DFT results

Formula; Symmetry; System; Theory; Remark; Result
PdV₂S₂Se₄; C2/m; neutral vacancy on the Se sublattice (3-fold site), 27-atom supercell; LDA; -; "DOS near EF (about ±0.4 eV) 0.460 states/eV per atom; degree of spin polarisation around EF 3.31 %; net magnetic moment of the simulation cell (spin only) 0.590 Bohr magnetons; maximum site-projected spin moment 0.245 Bohr magnetons"
Zr₅Ru; P4/mmm; neutral vacancy on the Ru sublattice, 24-atom supercell; HSE06; doubtful: the average over energy may be far from the value at the Fermi level itself, and can even change the other way; DOS near EF (about ±0.4 eV) 0.910 states/eV per atom
Zr₂NbPd; P4/mmm; -; HSE06; -; DOS near EF (about ±0.4 eV) 0.730 states/eV per atom
TaMoSi₂C₄; P3m1; substitutional Sc on the Mo site, substituted fraction x = 1/4; HSEsol; -; DOS near EF (about ±0.4 eV) 0.236 states/eV per atom